Q: What does r2SCAN give for silver-site tungsten in phi-AgIn₂ (1 out of 8)?
A: The lattice constant a is 6.889 Å, the lattice constant c is 5.630 Å, the mean distance from the doped site to its 10 nearest neighbours is 2.881 Å and the change in volume per atom is -0.593 %.